1. Zn4Se3Te (space group Pmm2): r2SCAN+rVV10 energy of formation -0.57 eV/atom